1. amorphous oxide of In and Ga in the atomic ratio 1:5, O atom (bonded to 1 In and 2 Ga; 2.40 Å from the defect) at an O vacancy holding one H (charge +1; as H on metal; the missing O was bonded to 3 Ga; nearest metals Ga at 1.9 Å, Ga at 2.1 Å, Ga at 2.4 Å, Ga at 3.4 Å and Ga at 3.6 Å): HSE06 on r2SCAN geometries (remark: such values missed their lab check; a learned potential made the glass; includes a lasting rearrangement of the glass) ¹⁷O C_Q 7.18 MHz
2. amorphous indium gallium zinc oxide with an atomic ratio of In:Ga:Zn = 3:1:1, Ga atom (bonded to 6 O; 2.62 Å from the defect) at interstitial H (charge +1; as a hydroxyl; nearest metals Ga at 2.4 Å, In at 2.6 Å, Ga at 2.6 Å, In at 2.9 Å and In at 2.9 Å): LAK on r2SCAN geometries (remark: such values missed their lab check; a learned potential made the glass; the sign means little, as η is near 1) ⁷¹Ga quadrupole coupling C_Q (eQV_zz/h) -16.5 MHz
3. interstitial Si near the interface of HfO2/SiO2 on Si(001), 1.7 Å into the amorphous SiO2 from interface 2, the first interface of SiO2 with HfO2, bonded to 2 O at charge +2, bonded to 3 O + 1 Si at charge 0: r²SCAN (remark: one site in one model; shallow levels aren't counted; includes a wider rearrangement of the stack) single stable charge state over the full range of E$_F$ in the Si gap 2 e
4. amorphous indium gallium zinc oxide with an atomic ratio of In:Ga:Zn = 1:1:2, In atom (neighbours O at 2.05, 2.11, 2.11, 2.12 and 2.13 Å; nearest metal Zn at 2.94 Å; 5.02 Å from the defect) at an O vacancy with one H 3.4 Å away (charge 0; as H on metal; the missing O was bonded to 2 Ga and 1 Zn; the metals nearest to the vacant site are Ga at 1.3 Å, Ga at 2.0 Å, Zn at 2.6 Å, Zn at 3.1 Å and Zn at 3.4 Å): HSE06 on r2SCAN geometries (remark: a learned potential made the glass; this form is never the stable one in HSE06) atomic s spin population ρ$_s$ in the PAW sphere 0.003 electrons, n$_p$↑ − n$_p$↓ within the atomic PAW sphere 0.003 electrons, local d spin magnetization in the PAW sphere 0.001 electrons
5. Rh(EtCp)(chd) adsorbed on Rh(111) precovered with 7.6 CO per nm², 1.57 nm² cell, chd: 1,3-cyclohexadiene: RPBE//rev-vdW-DF2 (remark: the same calculation in rev-vdW-DF2 missed its lab check on clean surfaces) chemisorption or physisorption energy (negative if bound) 1.00 eV, shift in adsorption energy vs. the clean surface (positive if weaker) 0.46 eV
6. thermal ALD of MoSi2 on Mo/Si-terminated tetragonal MoSi2(110) from MoF5, then SiH3N(CH3)2, doses: 10 Pa for 2 s then 100 Pa for 10 s, with 5 s purges: a mean-field microkinetic model on r2SCAN+rVV10//rev-vdW-DF2 (worse than guessing on published processes) (remark: this model missed its lab check; growth from the precursor alone may be false; some by-products' volatility is assumed; saturation is unsure, as dense layers rebuild the surface; self-limited growth, with solid C favoured; the amount may depend on the film's assumed reach; not yet steady; the outcome rests on a by-product's vapour pressure, which is very unsure) net per-cycle Mo growth at 300 °C 1.4 atoms/nm², net per-cycle Si growth at 300 °C 2.8 atoms/nm²
7. a Ga vacancy near the interface of amorphous SiO2 on amorphous InGaZnO4 (model 2), 2.4 Å into the amorphous InGaZnO4 from interface 1: TASK (remark: one site in one model; a metastable level in HSE06; the defect moves or rebonds away from this site; includes a wider rearrangement of the stack; the carrier is trapped on other atoms nearby; the same calculation in HSE06 missed its lab check) thermodynamic transition level ε(-1/-2) relative to the valence band maximum of amorphous InGaZnO$_4$ 1.37 eV
8. CH3C(CH2)NC(CH3)NCH(CH2)CH2 adsorbed on Al-terminated NiAl(100): RPBE//rev-vdW-DF2 (remark: the same calculation in rev-vdW-DF2 missed its lab check) ΔE$_f$ (vs. CH$_4$(g), NH$_3$(g), H$_2$(g)) 7.91 eV
9. gaseous BCl2(NC4H8), name: dichloro(pyrrolidino)borane: ωB97M-V//ωB97X-D3(BJ) (remark: not checked against measurements; the ion is at best metastable; a dipole-bound anion wouldn't show in this basis) adiabatic electron affinity (AEA) -0.72 eV
10. uncoated MgO(100) substrate, ordered monolayer of the amine C8H19N (R-NH2 → RNH2*, R = octyl): BEEF-vdW on rev-vdW-DF2 geometries (remark: this kind of calculation missed its lab check) surface density that minimises the energy per adsorbed molecule (3.25, 3.79 and 4.55 compared) 3.25 molecules/nm²
11. Al(CH$_3$)$_2$Cl on CH$_3$CH(CH$_3$)O-covered, Al-terminated Al$_3$Ti(110) (CH$_3$CH(CH$_3$)O coverage 3.6 nm⁻²), cell cross-section 1.4 nm^2: rev-vdW-DF2 (remark: this method missed its lab check on clean surfaces; the layer rearranges into a higher form than its reference, and a lower one may exist; an adsorbed state may be short-lived) chemisorption or physisorption energy (negative if bound) -0.94 eV
12. Cu (Fm$\bar{3}$m), cleavage through a sheet of Bi on Cu sites in the (111) plane, Γ_Bi = 2.01 nm⁻² (1 per 9 primitive 2D cells), cell charge q = 0, cleaved between atomic planes spaced by 2.06 Å: r²SCAN (remark: not checked against measurements) rigid ΔW$_{sep}$ per Bi atom (doped minus pure crystal) -1.84 eV, ideal cleavage strength (rigid separation) 18.2 GPa, relative change in peak traction with respect to the pure crystal -18.2 %
13. the gas-phase ligand exchange Pt(acac)2 + BCl3 → Pt(acac)Cl + BCl2OC(CH3)(CHC(CH3)(O)), acac: acetylacetonate: PW6B95-D3(BJ)//ωB97X-D3(BJ) (remark: not checked against measurements) enthalpy of reaction at 298 K 16.4 kJ/mol
14. BN (F-43m), C on B's site next to interstitial H, charge 0, C3v symmetry, local vibrational mode: the highest of 2, mainly a stretch of C-H: PBEsol at r2SCAN's lattice (remark: rough, as the stretch pulls hard on its neighbours) ν$_{harm}$ 2609 cm^-1
15. SiO$_2$/GaN structure with polar interfaces, N atom (bonded to 1 H at 1.01 Å and 3 Ga at 1.93 to 1.95 Å; bonded to the added H; 0.9 Å into the GaN from the interface at the N face (000-1) of GaN) at interstitial H (charge +1; 0.1 Å into the amorphous SiO2 from the interface at the N face (000-1) of GaN) in a stack: PBEsol ΔSCF on HSE06 geometries (remark: atoms' shifts narrowly missed their lab check; one small model of the interface) N 1s core-level shift (CLS) referenced to the same atom in the defect-free cell 0.56 eV, N 1s initial-state shift referenced to the same atom without the defect 0.08 eV, final-state (screening) contribution to the N 1s binding energy shift relative to the same atom in the defect-free structure 0.48 eV
16. alpha-Al2O3 (R-3c), C on O's site next to Mg on Al's site, charge -1, spin 1, about C1 symmetry, nucleus: C with 3 Al at 1.90 to 2.07 Å and 1 Mg at 2.20 Å, part of the defect and with the most spin: PBEsol on HSE06 geometries ¹³C isotropic hyperfine parameter a$_{iso}$ 27.0 MHz, ¹³C anisotropic hyperfine parameter b (A∥ = a + 2b) -33.2 MHz, spin density integrated over the atom's Voronoi cell 1.403 electrons
17. amorphous oxide of In and Zn in the atomic ratio 2:1, O atom (bonded to 1 In and 3 Zn; 2.56 Å from the defect) at interstitial H (charge -1; as H on metal; nearest metals Zn at 2.0 Å, In at 2.0 Å, Zn at 2.0 Å, Zn at 2.3 Å and Zn at 3.1 Å): HSE06 on r2SCAN geometries (remark: such values missed their lab check; a learned potential made the glass; it may ionize in a larger cell; usually not the lowest form at this charge) ¹⁷O C_Q 1.65 MHz
18. low-density a-InGaZnO$_4$ model with ρ = 5.53 g·cm⁻³, O atom (of a hydroxyl; neighbours Ga at 2.01 Å (which has 5 O), Zn at 2.02 Å (5 O), Ga at 2.21 Å (5 O); H at 0.976 Å; 0.98 Å from the defect) at two interstitial H from a split H2 (charge 0; as one H on metal and a hydroxyl; the metals nearest to either H are Zn at 1.6 Å, Ga at 2.4 Å, Zn at 2.5 Å, Ga at 2.6 Å and Zn at 2.7 Å): r²SCAN (remark: such values missed their lab check; a learned potential made the glass) ¹⁷O C_Q -5.23 MHz, η (EFG) 0.58
19. Ge (Fd$\bar{3}$m), Ti on Ge's site at the perfect screw dislocation, Burgers vector 1/2⟨110⟩, line along ⟨110⟩, core structure: glide set, reconstructed with a double period, one defect per 16.1 Å of line: r²SCAN Ti nearest-neighbour distance at the dislocation core (q = -1) 2.49 Å, q_Löwdin(Ti) at the dislocation core, defect charge q = -1 0.81 e, Hirshfeld magnetic moment of Ti at the dislocation core in charge state -1 0.86 μ_B, distance of the lowest-energy site from the dislocation core centre, charge state -1 0.7 Å, percentage excess in Voronoi volume, in the pristine core, at its preferred site in charge state -1 5.3 %
20. C (Fd-3m), N on C's site next to a vacancy of C, charge 0, spin 1/2, about Cs symmetry, nucleus: C with 3 C at 1.49 to 1.51 Å, with the most spin, mean of 2 alike: DD-PBE0 on HSE06 geometries (remark: may be spin-contaminated) ¹³C isotropic hyperfine parameter a$_{iso}$ 206 MHz, ¹³C anisotropic hyperfine parameter b (A∥ = a + 2b) 64.5 MHz, spin density integrated over the atom's Voronoi cell 0.609 electrons
21. amorphous Ga-Zn oxide (Ga:Zn = 1:1), O atom (bonded to 2 Ga and 1 Zn; 3.83 Å from the defect) at interstitial H (charge -1; as H on metal; nearest metals Zn at 1.6 Å, Zn at 1.8 Å, Ga at 3.1 Å, Ga at 3.1 Å and Zn at 3.3 Å): HSE06 on r2SCAN geometries (remark: such values missed their lab check; a learned potential made the glass; usually not the lowest form at this charge) ¹⁷O C_Q 5.50 MHz
22. amorphous In-Ga-Zn oxide (In:Ga:Zn = 5:1:3), O atom (neighbours Ga at 1.84 Å (which has 4 O), Zn at 1.94 Å (4 O), Zn at 2.20 Å (5 O), Zn at 2.40 Å (5 O); 3.26 Å from the defect) at an O vacancy (charge +2; the missing O was bonded to 2 In and 2 Zn; nearest metals Zn at 2.4 Å, In at 2.6 Å, Zn at 2.6 Å, In at 2.7 Å and In at 3.3 Å): LAK on r2SCAN geometries (remark: such values missed their lab check; a learned potential made the glass; includes a lasting rearrangement of the glass) ¹⁷O C_Q 2.89 MHz, η (EFG) 0.66
23. gas-phase oxidative addition Pt(CH3)2(cod) + SiH2Cl2 → Pt(SiH2Cl)(CH3)2(cod)Cl, cod: 1,5-cyclooctadiene: transition-state theory with Eckart tunneling on r2SCAN-D4//ωB97X-D3(BJ) (remark: the same calculation in ωB97M-V missed its lab check on rates; part of the path wasn't followed, so the barrier may be higher; may be far slower at low pressure) log10 rate constant (cm3 molecule-1 s-1, 100 °C, high-P limit) -28.4, log10 rate constant (cm3 molecule-1 s-1, 200 °C, high-P limit) -25.6, log10 rate constant (cm3 molecule-1 s-1, 300 °C, high-P limit) -23.8, log10 rate constant (cm3 molecule-1 s-1, 400 °C, high-P limit) -22.5
24. gas-phase dissociative ionization e⁻ + BPhCl2 → BCl2 + Ph⁺ + 2 e⁻: r2SCAN-D4//ωB97X-D3(BJ) (remark: not checked against measurements) 0 K thermochemical limit for the reaction 12.97 eV